Computed values

CdAgCl$_3$ (C2/m) / r2SCAN+rVV10 / volume per atom 23.9 Å³/atom
GaIn$_2$BiSe$_6$ (C2/c) / r2SCAN+rVV10 / volume per atom 28.8 Å³/atom
Al$_5$PtMg (P4/mmm) / r2SCAN meta-GGA / volume per atom 17.2 Å³/atom
MnAs$_2$Se$_4$ (C2/m) / r2SCAN+rVV10 / volume per atom 23.7 Å³/atom
SnIn$_{14}$Mg (Amm2) / r2SCAN meta-GGA / volume per atom 25.9 Å³/atom
CdLa$_2$GeO$_6$ (R$\bar{3}$) / r2SCAN meta-GGA / volume per atom 13.0 Å³/atom
SnAu$_{14}$Pd (Amm2) / r2SCAN meta-GGA / volume per atom 17.6 Å³/atom
RbNaTcBr6 (P-31c) / r2SCAN+rVV10 / volume per atom 34.7 Å³/atom
V$_3$TiC$_2$As$_2$ (P3m1) / r2SCAN meta-GGA / volume per atom 12.1 Å³/atom
TiZr$_3$F$_{15}$ (C2/c) / r2SCAN+U / volume per atom 12.1 Å³/atom
Ga$_2$MnV$_2$ (C2/m) / r2SCAN meta-GGA / volume per atom 14.0 Å³/atom
Ce4PaP5 (I4/m) / r2SCAN meta-GGA / volume per atom 25.1 Å³/atom
Hf2BBi (P63/mmc) / r2SCAN meta-GGA / volume per atom 19.2 Å³/atom
ZnPd$_6$Ti$_5$ (Immm) / r2SCAN meta-GGA / volume per atom 15.2 Å³/atom
UBi$_6$O$_{12}$ (R$\bar{3}$) / r2SCAN meta-GGA / volume per atom 16.4 Å³/atom
In$_2$Au$_2$PdNiZr$_2$ (P$\bar{4}$m2) / r2SCAN meta-GGA / volume per atom 18.1 Å³/atom